Within HSE06 hybrid DFT, a strontium-on-lanthanum substitution in NbLa$_6$O$_{12}$ (R-3, No. 148) (site fraction 1/12) (remark: doubtful: the run may have ended in a false, metastable or unconverged electronic or spin state) is found to have a density of states N(E) averaged over approximately E$_F$ ± 0.4 eV of 0.704 states/eV per atom.
A vanadium-on-lithium substitution in FeLa$_2$LiO$_6$ (R-3, No. 148) (site fraction 1/4) was studied in r2SCAN meta-GGA (remark: not the ground state), where its net spin magnetic moment per cell equals 14 μB and its largest local magnetic moment (spin contribution) equals 3.148 μB.